Calculated properties

## GaSb (gallium antimonide) (space group F-43m), Bi_Sb at the (111) intrinsic stacking fault, in the q = 0 charge state
HSE06 on r2SCAN geometries results
remark: not checked against measurements
segregation energy at the site closest to the fault plane (negative = bound): -0.004 eV
ΔE_seg (most favorable site near the fault, negative = segregation favored): -0.007 eV